{"formula": "Gd6WO12", "sg": "R-3", "xc": "DFT-r2SCAN", "mean Gd on-site force constant [N/m]": 229, "mean W on-site force constant [N/m]": 518, "mean O on-site force constant [N/m]": 178}